{"formula": "Zn4ScAs2", "sg": "No. 136", "xc": "MACE-MPA-0 (machine-learned potential)", "remark": "without LO-TO splitting", "top zone-centre optical mode [cm⁻¹]": 174}
{"formula": "GaZnTiMg", "sg": "No. 47", "xc": "PET-OMat-S (machine-learned potential)", "remark": "without LO-TO splitting", "top zone-centre optical mode [cm⁻¹]": 307}
{"formula": "W3Se4", "sg": "No. 176", "xc": "PBEsol", "remark": "without LO-TO splitting", "top zone-centre optical mode [cm⁻¹]": 252}
{"formula": "Zr3As4", "sg": "I-43d", "xc": "PET-OMat-S (machine-learned potential)", "remark": "without LO-TO splitting", "top zone-centre optical mode [cm⁻¹]": 200}